{"formula": "PbSnI6", "sg": "R3", "case": "sheet, 1 layer", "xc": "PBE+D3", "enthalpy of formation [eV/atom]": -0.69}
{"formula": "Li2NbBiO6", "sg": "R-3, #148", "case": "(11-20) surface, 5.3 Å thin film", "xc": "GGA-PBE", "computed E_g^dir [eV]": 1.073}